DFT results

Hf4ZnGaN2 (P-6m2) was studied in WC, where its density of states within about 0.2 eV of the Fermi level equals 0.304 states/eV per atom.
Within HISS, SrAg2GaSi (I4mm) is found to have a density of states within about 0.2 eV of the Fermi level of 0.307 states/eV per atom.